{"compound": "AlB2N3", "space_group": "I-4m2", "system": "+1% biaxial strain in the (001) plane", "method": "GGA-PBEsol", "elastic strain energy [meV/atom]": 2.592, "mean biaxial stress (tension positive) [GPa]": 5.898}
{"compound": "LiNbO3-type zinc metatitanate", "system": "uniaxial ε_[1-100] = +1.6%, ε⊥ = 0", "method": "r²SCAN", "elastic strain energy [meV/atom]": 2.687, "uniaxial stress (+ tensile, − compressive) [GPa]": 5.131}
{"compound": "rhombohedral MgZnSe2", "space_group": "No. 160", "system": "under biaxial strain of -3% in the (0001) plane", "method": "PET-OMat-S (machine-learned potential)", "elastic strain energy [meV/atom]": 14.42, "mean biaxial stress (tension positive) [GPa]": -3.150}
{"compound": "monoclinic Cu2ZnSnSe3Te", "space_group": "No. 8", "system": "under biaxial strain of -1.2% in the (001) plane", "method": "HSE", "elastic strain energy [meV/atom]": 1.628, "mean biaxial stress (tension positive) [GPa]": -0.891}
{"compound": "tetragonal CaSnS2", "space_group": "No. 123", "system": "under biaxial strain of +1.5% in the (001) plane", "method": "r²SCAN", "elastic strain energy [meV/atom]": 4.843, "mean biaxial stress (tension positive) [GPa]": 2.077}
{"compound": "NaGaO2", "space_group": "R-3m", "system": "+2% biaxial strain in the (0001) plane", "method": "r²SCAN", "elastic strain energy [meV/atom]": 9.297, "mean biaxial stress (tension positive) [GPa]": 7.060}
{"compound": "orthorhombic BaCaMgTe3", "space_group": "No. 63", "system": "under biaxial strain of +1.5% in the (100) plane", "method": "PET-OMat-S (machine-learned potential)", "elastic strain energy [meV/atom]": 1.811, "mean biaxial stress (tension positive) [GPa]": 0.530}
{"compound": "chalcopyrite magnesium silicon phosphide", "space_group": "No. 122", "system": "uniaxial ε_[100] = +3%, ε⊥ = 0", "method": "GGA-PBEsol", "elastic strain energy [meV/atom]": 6.961, "uniaxial stress (+ tensile, − compressive) [GPa]": 3.596}
{"compound": "tetragonal PbSiGe6", "space_group": "No. 82", "system": "under biaxial strain of +1% in the (001) plane", "method": "PET-OMAD-S (machine-learned potential)", "elastic strain energy [meV/atom]": 1.274, "mean biaxial stress (tension positive) [GPa]": 0.841}
{"compound": "MoSi2-type Au2Al", "space_group": "No. 139", "system": "under biaxial strain of +2% in the (110) plane", "method": "r²SCAN+SOC", "remark": "doubtful", "elastic strain energy [meV/atom]": 6.804}
{"compound": "Nb3B4", "space_group": "Immm", "system": "-0.8% biaxial strain in the (100) plane", "method": "MACE-MPA-0 (machine-learned potential)", "elastic strain energy [meV/atom]": 2.624, "mean biaxial stress (tension positive) [GPa]": -5.025}
{"compound": "orthorhombic Sc3Sb2Se", "space_group": "No. 71", "system": "-2.4% [100] uniaxial strain", "method": "PET-OMAD-S (machine-learned potential)", "elastic strain energy [meV/atom]": 3.432, "uniaxial stress (+ tensile, − compressive) [GPa]": -1.999}
{"compound": "tetragonal Ti8Mo2NiPt", "space_group": "No. 139", "system": "under biaxial strain of -0.75% in the (100) plane", "method": "PET-OMAD-S (machine-learned potential)", "elastic strain energy [meV/atom]": 1.033, "mean biaxial stress (tension positive) [GPa]": -1.458}
{"compound": "YSeO3F", "space_group": "P21/m", "system": "+1.5% uniaxial strain along [100], other dimensions held", "method": "r²SCAN+D3(BJ)-ATM", "elastic strain energy [meV/atom]": 1.915, "uniaxial stress (+ tensile, − compressive) [GPa]": 2.404}
{"compound": "chalcopyrite CuAlSe2", "space_group": "I-42d", "system": "-1% biaxial strain in the (100) plane", "method": "SevenNet-0 (machine-learned potential)", "elastic strain energy [meV/atom]": 0.946, "mean biaxial stress (tension positive) [GPa]": -0.688}
{"compound": "tetragonal Ba2BeN2", "space_group": "No. 139", "system": "-1.5% [100] uniaxial strain", "method": "MACE-MPA-0 (machine-learned potential)", "elastic strain energy [meV/atom]": 0.978, "uniaxial stress (+ tensile, − compressive) [GPa]": -1.007}
{"compound": "zinc-blende cadmium selenide", "space_group": "No. 216", "system": "uniaxial ε_[111] = -2.4%, ε⊥ = 0", "method": "WC", "elastic strain energy [meV/atom]": 5.764, "uniaxial stress (+ tensile, − compressive) [GPa]": -2.003}
{"compound": "hexagonal indium nitride", "system": "shear strain of +3% between the [1-100] and [0001] directions", "method": "GFN1-xTB (tight binding)", "elastic strain energy [meV/atom]": 1.122, "shear stress τ [GPa]": 0.687}
{"compound": "4H-zinc sulfide", "space_group": "No. 186", "system": "shear strain of +2.25% between the [1-100] and [11-20] directions", "method": "MACE-MPA-0+D3(BJ) (machine-learned potential)", "elastic strain energy [meV/atom]": 0.895, "shear stress τ [GPa]": 0.655}
{"compound": "tetragonal Al3BN2P2", "space_group": "No. 115", "system": "under biaxial strain of +1.6% in the (001) plane", "method": "DFT-LDA", "elastic strain energy [meV/atom]": 4.591, "mean biaxial stress (tension positive) [GPa]": 3.611}
{"compound": "BaSr2CaSe4", "space_group": "Cmmm", "system": "+1.5% biaxial strain in the (010) plane", "method": "GGA-PBEsol", "elastic strain energy [meV/atom]": 4.531, "mean biaxial stress (tension positive) [GPa]": 1.556}
{"compound": "monoclinic Sn3Ge5", "space_group": "No. 8", "system": "under biaxial strain of +3% in the (001) plane", "method": "HSE", "elastic strain energy [meV/atom]": 17.01, "mean biaxial stress (tension positive) [GPa]": 3.200}
{"compound": "rhombohedral In3Ga2P4Sb", "space_group": "No. 160", "system": "under biaxial strain of +1.6% in the (0001) plane, other dimensions fixed", "method": "GGA-PBEsol", "elastic strain energy [meV/atom]": 5.737, "mean biaxial stress (tension positive) [GPa]": 2.224}
{"compound": "trigonal Rb2LiAlF6", "space_group": "No. 164", "system": "under biaxial strain of -2% in the (11-20) plane", "method": "PET-MAD-S 1.6 (machine-learned potential)", "elastic strain energy [meV/atom]": 3.035, "mean biaxial stress (tension positive) [GPa]": -1.721}